| crystal | symmetry | system | theory | CBM effective mass [mₑ] |
|---|---|---|---|---|
| Cs3AuGe4 | Pmmn | under uniaxial strain of -1.5% in the [010] direction | DFT-LDA | 0.71 |